Computed values

Crystal  Symmetry  Case  Functional  Remark  Result
one tantalum atom incorporated on the scandium sublattice of Al3Sc at 2.6 Å below the Al/Sc-terminated (111) face  -  -  rev-vdW-DF2  this method missed its lab check on pure metals  E_sub (Ta replacing Sc, solid Ta and Sc as references) 0.80 eV; segregation energy E_seg with respect to the same type of site at a depth of 4.9 Å (negative if this site is favoured) -0.17 eV
InGaZnO4 quenched into the amorphous state at 3 K ps⁻¹  -  Zn atom (bonded to 4 O; 3.99 Å from the defect) at an O vacancy (charge +2; the missing O was bonded to 2 In and 2 Ga; nearest metals Ga at 2.0 Å, Ga at 2.3 Å, In at 2.5 Å, In at 2.5 Å and Ga at 3.0 Å)  r²SCAN  such values missed their lab check; a learned potential made the glass  C_Q(⁶⁷Zn) -15.0 MHz; η_Q 0.27
cubic nickel disilicide  No. 225  paired Ni and Si vacancies  GGA-PBEsol  not checked against measurements; which defect holds an off-stoichiometry is unsure  pairing energy for 2 × Si vacancy and Si on Ni's site (positive = bound) 0.79 eV
amorphous HfO2 with 6.7 OH per nm²  -  inhibitor layer of butanoic acid (bound by nPrCOOH + OH* → C4H7O2* + H2O), 1.19 nm² cell, 0.8 molecules per nm²  r2SCAN+rVV10  one patch of a glass that a learned potential made  van der Waals footprint of the molecules as a fraction of the surface area 0.23; maximum gap diameter, d_max 8.9 angstrom; mean molecular height above the surface, measured to the topmost atom 2.9 angstrom
SiMe3F adsorbed on bare W(110)  -  coverage 0.88 per nm², intact  vdW-DF2  -  shortest F_ads–W_surf bond distance 2.49 angstrom
the gas-phase dissociative electron attachment e⁻ + Zr(OMe)3(SMe) → Zr(OMe)3⁻ + SMe  -  -  r2SCAN-D4//ωB97X-D3(BJ)  not checked against measurements  thermochemical threshold at 0 K 3.38 eV
gaseous CH2FCHF2  -  name: 1,1,2-trifluoroethane  binary-encounter-Bethe (BEB) theory on Hartree-Fock orbitals with an ωB97M-V threshold  not checked against measurements; its ionization threshold is unsure  electron-impact ionisation rate coefficient for Maxwellian electrons at kT = 2 eV 2.2e-17 m³/s; electron-impact ionisation rate coefficient for Maxwellian electrons at kT = 3 eV 3.1e-16 m³/s; electron-impact ionisation rate coefficient for Maxwellian electrons at kT = 5 eV 3.3e-15 m³/s; electron-impact ionisation rate coefficient for Maxwellian electrons at kT = 10 eV 2.7e-14 m³/s
CH3CH2CH2C on Al/Ni-terminated NiAl(110)  -  -  RPBE//rev-vdW-DF2  the same calculation in rev-vdW-DF2 missed its lab check  formation energy referenced to gas-phase CH4 and H2 4.33 eV
RuCp2 adsorbed on Ru(10-15) precovered with 1.8 (Cp) per nm²  -  1.69 nm² cell  r2SCAN+rVV10//rev-vdW-DF2  the same calculation in rev-vdW-DF2 missed its lab check on clean surfaces  chemisorption or physisorption energy (negative if bound) -2.43 eV
α-cristobalite SiO2(101) slab with single (Q3) silanols at a coverage of 4.9 nm⁻²  -  N atom (in C6H16MoN3; bonded to C and Mo) of the adsorbed product of the step O-Mo(NtBu)2(NMe2)* → O-Mo(NtBu)(NMe2)(NH)* + Me2C=CH2 (earlier: Mo(NtBu)2(NMe2)2 binds at O-H and loses NMe2 as HNMe2), coverage 0.61 per nm²  r2SCAN ΔSCF on r2SCAN+rVV10 geometries  not checked against measurements; the product may have lower forms  core-level N 1s binding-energy shift (relative to N bonded to C and Mo in gaseous Mo(NtBu)2(NMe2)2) 1.13 eV; initial-state part of the N 1s shift (relative to N bonded to C and Mo in gaseous Mo(NtBu)2(NMe2)2) 1.42 eV; final-state (screening) part of the N 1s shift (relative to N bonded to C and Mo in gaseous Mo(NtBu)2(NMe2)2) -0.29 eV
clean (001) surface of C54-TiSi2  -  reaction MoCp2H2 → MoH(C5H5)2* + H* (MoCp2H2 = bis(cyclopentadienyl)dihydridomolybdenum), 1.57 nm² cell, gas at 10 Pa  transition-state theory on r2SCAN+rVV10  this method missed its lab check on sticking probabilities; a higher saddle may lie on the way; a structure isn't fully relaxed; assumes that the H is carried off; the adsorbed molecule has a nearly broken bond; the slab has a lower form  lg(r_net / s⁻¹) per site, competing pathways excluded, T = 150 °C 4.2; lg(r_net / s⁻¹) per site, competing pathways excluded, T = 250 °C 4.2; lg(r_net / s⁻¹) per site, competing pathways excluded, T = 350 °C 4.1; lg(r_net / s⁻¹) per site, competing pathways excluded, T = 450 °C 4.1
isolated slab with 8 metal-atom layers built from bulk ferroelectric Pca21 ZrO2 in the (011) orientation  -  polar axis c, in-plane lattice relaxed, with areas as cut, bare, faces named by its polarization as cut  r2SCAN+rVV10  not checked against measurements; the film left that phase as it relaxed, and what it became depends on the search  cation sublattice layer spacing L7–L8 (L1 at the positive face of the polarization P) 1.096 angstrom
Si–Si bond scission by aqueous HF2⁻ in Si(GeH3)(SiH3)(OH)-SiH3 (SiGe cluster model)  -  3 further explicit waters, etchant at 1 mol/L, associative path  ωB97M-V/SMD//B3LYP-D4  this method missed its lab check; rough, as its top isn't a saddle  Gibbs free energy barrier at 25 °C (largest rise from the reactants or any preceding minimum) 70.2 kJ/mol; log10 of the per-bond transition state theory rate in s⁻¹ at 25 °C in 1 M etchant 0.5; log k_2 (Eyring, per bond, k_2 in M⁻¹ s⁻¹, 25 °C, infinite dilution) 0.5
Rh(111) (clean surface)  -  Co atom (in C2CoNO3; bonded to N and 2 C, and to 3 Rh of the surface) of reacted Co(CO)3(NO) (split into C2CoNO3 (on Rh) and CO (on Rh)), coverage 1.01 per nm²  RPBE ΔSCF on r2SCAN+rVV10 geometries  not checked against measurements; other products may be lower; less sure for a transition metal in a compound  Co 2p3/2 binding energy shift vs. gaseous Co(CO)3(NO) (reference Co bonded to N and 3 C) after adding the work function of the surface without the adsorbate -3.53 eV
β-silicon nitride  -  P dopant on a Si site (PSi), net spin 0 μB at charge +1 and 1 μB at charge 0  HSE06 + one-dimensional multiphonon theory  one charge is never the lowest (negative U); such values missed their lab check badly, and real capture can be far faster  hole capture cross-section σ_p at room temperature via direct multiphonon emission, defect charge q = 0 before capture 3.3e-24 cm²; hole capture cross-section σ_p at 450 K via direct multiphonon emission, defect charge q = 0 before capture 2.5e-23 cm²; C_p (300 K, direct multiphonon capture, defect charge q = 0 before capture) 3.8e-17 cm³/s; local Arrhenius activation energy of the cross-section for capturing a hole at charge 0, near 300 K 0.10 eV
free-standing (10-10) film of 4 cation layers cut from hexagonal (P-3m1) La2O3  -  indexed on a 3.9 × 3.9 × 6.1 Å cell, bare  one-shot HSE06 on r2SCAN+rVV10 orbitals and geometries  this method missed its lab check; it may have no barrier to the lower form; only metastable; the k-mesh can miss a band edge  ionisation energy from the bulk band edge (face with the higher vacuum level) 6.29 eV; E_vac − E_VBM(bulk) on the side with the lower vacuum level 6.25 eV
gaseous PdF3  -  name: palladium trifluoride  ωB97M-V//ωB97X-D3(BJ)  a ground state's spin is unsure  energy change on structural relaxation of the cation after vertical ionization -0.26 eV
Ga2O3 in the amorphous phase  -  O atom (bonded to 3 Ga; 3.96 Å from the defect) (the lower in shift of 2 such) at an O vacancy (charge +2; the missing O was bonded to 3 Ga; nearest metals Ga at 1.7 Å, Ga at 2.0 Å, Ga at 2.0 Å, Ga at 3.0 Å and Ga at 3.5 Å)  r²SCAN  not checked against measurements; a learned potential made the glass; includes a lasting rearrangement of the glass; without the cell's charged background, about 0.2 eV higher per unit of positive charge; with the core hole its sign may differ  initial-state oxygen 1s core-electron binding energy minus its mean value in the film without defects -0.27 eV; initial-state chemical shift of the O 1s XPS binding energy from the same atom's defect-free value 0.17 eV
fourth transition state in the aqueous cleavage of the Si-N bond of Si(NH2)F2-NHSiH3 (a cluster model of silicon nitride) by HF with H3O⁺  -  3 further explicit waters, etchant at 1 mol/L, its parts already together, associative path; at this point: Si-F forms and 2 H transfers  B3LYP-D4/C-PCM  -  interatomic distance r(Si-N) for the bond to the departing group 1.921 angstrom; imaginary-mode frequency ν_i (magnitude) 91 1/cm; silicon–fluorine separation along the forming bond 2.442 angstrom; bond angle between the attacking and departing groups 82 °
a-InZnO (In:Zn = 1:3)  -  In atom (bonded to 5 O at 2.07 to 2.22 Å), defect-free, quenched sample 1  r²SCAN  such values missed their lab check, which had only other elements; a learned potential made the glass  ¹¹⁵In NQCC (C_Q) -152 MHz; η_Q 0.31
interstitial H near the interface of amorphous HfO2 on amorphous In3GaZn2O8  -  0.8 Å into the amorphous In3GaZn2O8 from interface 2, bonded to 1 O at charge +1, bonded to 1 In at charge -1  HISS  one site in one model; shallow levels aren't counted  equilibrium charge state over the entire bandgap of amorphous In3GaZn2O8 1 e
hexagonal La5Pb3P  No. 193  r2SCAN structure  LAK  its Fermi surface is small, so slight doping could change this greatly  ρλ along the a axis at constant λ 269 ×10⁻¹⁶ Ω m²; c-axis ρ₀λ figure of merit in the constant-mean-free-path approximation 227 ×10⁻¹⁶ Ω m²; ρ_0λ from the directionally averaged conductivity in the constant-mean-free-path approximation 254 ×10⁻¹⁶ Ω m²
gas-phase electron-impact dissociative ionization IrOBr4 + e⁻ → Br⁺ + IrOBr3 + 2e⁻  -  -  PBE0-D3(BJ)//ωB97X-D3(BJ)  not checked against measurements  thermochemical threshold at 0 K 12.80 eV
the reaction Rh(C2H5)(CO)2* → Rh(C2H4)(CO)2* + H* on Al/Rh-terminated RhAl(110)  -  -  RPBE//rev-vdW-DF2  this method puts whole depositions too far uphill  ΔE_rxn (species adsorbed separately) -0.44 eV
reaction NbCp(CO)* → Nb(CO)* + (Cp)* on Si-terminated NbSi2(10-12)  -  -  optB88-vdW//rev-vdW-DF2  this method puts whole depositions too far uphill; the surface itself rearranges  ΔE_rxn (species adsorbed separately) 1.50 eV
Cu(100) (clean surface)  -  surface Cu atom (bonded to 8 Cu, and to O of the adsorbate; 0.1 Å above the adsorbate-free surface's top heavy atom; one of 3 alike) beside reacted MoO2Cl2 (split into ClMoO2 (on Cu) and Cl (on Cu)), coverage 0.99 per nm²  r2SCAN ΔSCF on r2SCAN+rVV10 geometries  its lab check passed, but had no case like this; other products may be lower  copper 2p3/2 electron binding energy below the Fermi level after calibration against a single experimental peak 932.57 eV; Cu 2p3/2 core-level shift with respect to the substrate line -0.24 eV; ΔBE_initial(Cu 2p3/2) vs. substrate peak -0.30 eV; relaxation contribution to the Cu 2p3/2 chemical shift with respect to the substrate peak 0.06 eV
hexagonal palladium silicide  No. 189  antisite mixing between the sublattices, long-range order parameter 0.90, where 1 is ordered and 0 random  GGA-PBEsol  a cell changed shape, which a film might not allow  mass density 9.48 g/cm^3; volume change relative to the perfect crystal with the same number of lattice sites (uncertainty at least 0.5 percentage points) 1.3 %
cluster of 4 Ni atoms on a single layer of 1T-HfS2  -  lowest heaped or upright form  r2SCAN+rVV10  -  shortest Ni-Ni bond length in the cluster 2.30 angstrom; nearest-neighbor distance to a surface S atom 2.09 angstrom; Σq_Bader over the cluster atoms 0.63 e; net Hirshfeld spin moment of the cluster 2.1 μ_B; cluster–support adhesion energy, E_adh (gas-phase cluster fixed in the adsorbed geometry as reference, positive for binding) 6.32 eV
TiF on N/Ti-terminated TiN(100)  -  -  RPBE//rev-vdW-DF2  the same calculation in rev-vdW-DF2 missed its lab check  formation energy relative to Ti(s), HF(g) and H2(g) -0.28 eV
interstitial Ba atom in fluorinated silicate glass (SiOF) containing 7% F  -  charge 0, mean over cells' lowest sites  HSE06 on r2SCAN geometries  not checked against measurements; the glass is a bond-switching model  solution energy relative to a free Ba atom -2.46 eV
a-In–Ga–Zn–O with cation ratio In:Ga:Zn = 10:1:1  -  In atom (with a share of the trapped electrons; neighbours O at 2.18, 2.22, 2.24, 2.30 and 2.63 Å; nearest metal In at 3.15 Å; 1.86 Å from the defect) at an O vacancy (charge 0; the missing O was bonded to 2 In and 1 Zn; nearest metals In at 1.7 Å, In at 1.9 Å, Zn at 2.1 Å, In at 3.4 Å and In at 3.5 Å)  LAK ΔSCF on r2SCAN geometries  not checked against measurements; a learned potential made the glass; it may ionize in a larger cell  XPS chemical shift ΔE_b of the In 3d level relative to its mean in the defect-free film -0.20 eV
Ti at the Cu/TiN coincidence interface (Cu(111) ∥ TiN(111), Ti-terminated)  -  substituting on the most open Cu site, one solute atom per 0.66 nm², matched at 4:3 surface cells, rotated by 30°, TiN strained by -2.4% and -2.4%  r²SCAN  not checked against measurements; an idealized interface, with no sites tried inside the TiN  E_seg vs. substitutional solute in bulk Cu (E_seg < 0: segregation favored) -0.25 eV